Simulation summary

orthorhombic B₂MnO₁₀Zn₅ [Pmc2₁, #26]
functional: r2SCAN+U
resistivity × MFP, worst axis: 878 ×10⁻¹⁶ Ω m²
current spin polarisation P: 100 %

Ta3Nb8 [C2/m]
functional: DFT-r2SCAN
resistivity × MFP, worst axis: 5.79 ×10⁻¹⁶ Ω m²

tetragonal AgCa₂Ga₄Pt₃ [P-4m2, #115]
functional: DFT-r2SCAN
resistivity × MFP, worst axis: 24.2 ×10⁻¹⁶ Ω m²

orthorhombic GePd₆Sc [Amm2, #38]
functional: DFT-r2SCAN
resistivity × MFP, worst axis: 17.5 ×10⁻¹⁶ Ω m²

Ni7Rh2Cu2 [P-1]
functional: DFT-r2SCAN
resistivity × MFP, worst axis: 13.4 ×10⁻¹⁶ Ω m²
current spin polarisation P: 64 %

tetragonal PdY₂Zn [P4/mmm, #123]
functional: DFT-r2SCAN
resistivity × MFP, worst axis: 16.1 ×10⁻¹⁶ Ω m²

hexagonal Pd₅Sc₃Zn [P6₃/mcm, #193]
functional: DFT-r2SCAN
resistivity × MFP, worst axis: 13.4 ×10⁻¹⁶ Ω m²

rhombohedral NOZr₆ [R32, #155]
functional: DFT-r2SCAN
resistivity × MFP, worst axis: 31.9 ×10⁻¹⁶ Ω m²

orthorhombic Au₂CuSr₆ [Pnnm, #58]
functional: DFT-r2SCAN
resistivity × MFP, worst axis: 52.3 ×10⁻¹⁶ Ω m²

tetragonal Al₃InSr₂Zn₄ [P-4m2, #115]
functional: DFT-r2SCAN
resistivity × MFP, worst axis: 15.2 ×10⁻¹⁶ Ω m²

monoclinic PdPtY₂ [P2₁/m, #11]
functional: DFT-r2SCAN
resistivity × MFP, worst axis: 22.9 ×10⁻¹⁶ Ω m²

Ca3Cu4Si4 [Immm]
functional: DFT-r2SCAN
resistivity × MFP, worst axis: 19.0 ×10⁻¹⁶ Ω m²

tetragonal CMn₂Si₂Y [P4/mmm, #123]
functional: DFT-r2SCAN
resistivity × MFP, worst axis: 25.7 ×10⁻¹⁶ Ω m²

tetragonal AsBa₂BiEu₂O [I4mm, #107]
functional: r2SCAN+rVV10
resistivity × MFP, worst axis: 502 ×10⁻¹⁶ Ω m²
current spin polarisation P: -57 %

orthorhombic As₂La₃S [Immm, #71]
functional: r2SCAN+rVV10
resistivity × MFP, worst axis: 29.6 ×10⁻¹⁶ Ω m²

rhombohedral Cs₂Ir₃NpO₁₂ [R-3m, #166]
functional: DFT-r2SCAN
resistivity × MFP, worst axis: 111 ×10⁻¹⁶ Ω m²
current spin polarisation P: 9 %

tetragonal LuNi₄P₂ [P4₂/mnm, #136]
functional: DFT-r2SCAN
resistivity × MFP, worst axis: 20.2 ×10⁻¹⁶ Ω m²

monoclinic AgBa₂In [P2₁/m, #11]
functional: DFT-r2SCAN
resistivity × MFP, worst axis: 341 ×10⁻¹⁶ Ω m²

tetragonal AlPt₅Ti [P4/mmm, #123]
functional: DFT-r2SCAN
resistivity × MFP, worst axis: 35.9 ×10⁻¹⁶ Ω m²

orthorhombic In₃Ir₂Ti₂Zr [Amm2, #38]
functional: DFT-r2SCAN
resistivity × MFP, worst axis: 61.1 ×10⁻¹⁶ Ω m²

monoclinic HfNiPTa [P2₁/m, #11]
functional: DFT-r2SCAN
resistivity × MFP, worst axis: 26.1 ×10⁻¹⁶ Ω m²

PuFeC2 [P4/nmm]
functional: DFT-r2SCAN
resistivity × MFP, worst axis: 52.5 ×10⁻¹⁶ Ω m²

tetragonal Al₄Ca₂Ge₂Ni [I4/mmm, #139]
functional: DFT-r2SCAN
resistivity × MFP, worst axis: 60.6 ×10⁻¹⁶ Ω m²

tetragonal GaLa₅Sn₂ [I4/mcm, #140]
functional: DFT-r2SCAN
resistivity × MFP, worst axis: 53.6 ×10⁻¹⁶ Ω m²
current spin polarisation P: 12 %